Computed values

1. intermetallic TaTiW2 [No. 123], superlattice period 1 + 1: DFT-PBEsol (remark: doubtful: two programs disagree under PBEsol) optical constant n at 589 nm 2.821, optical extinction coefficient at a wavelength of 589 nm 2.975
2. IrGe [Pnma]: MVS (remark: doubtful) optical constant n at 589 nm 3.287
3. quaternary Heusler MnFeCoGa [No. 216], superlattice period 1 + 1: DFT-PBEsol (remark: doubtful: two programs disagree under PBEsol) optical constant n at 589 nm 4.176, optical extinction coefficient at a wavelength of 589 nm 4.232, optical extinction coefficient at a wavelength of 193 nm 1.615
4. intermetallic Nb5V5Pd2 [No. 47], superlattice period 1 + 1: DFT-PBEsol (remark: doubtful: two programs disagree under PBEsol) optical constant n at 589 nm 2.812, optical extinction coefficient at a wavelength of 589 nm 3.890
5. intermetallic Zr2Ti2Mn3Rh [No. 99], superlattice period 2 + 2: DFT-r2SCAN (remark: doubtful: two programs disagree under PBEsol) optical constant n at 589 nm 2.685, optical extinction coefficient at a wavelength of 589 nm 2.936
6. intermetallic Ta2Pd [No. 129]: DFT-PBEsol (remark: doubtful: two programs disagree under PBEsol) optical constant n at 589 nm 3.750, optical extinction coefficient at a wavelength of 193 nm 2.777
7. BaSrMgZnSi2 [No. 25], superlattice period 1 + 1: r2SCAN+rVV10 (remark: doubtful) optical constant n at 589 nm 4.622
8. HfTaMn2 [P4/mmm]: DFT-r2SCAN (remark: doubtful: two programs disagree under PBEsol) optical constant n at 589 nm 4.786, optical extinction coefficient at a wavelength of 589 nm 2.680, optical extinction coefficient at a wavelength of 193 nm 2.941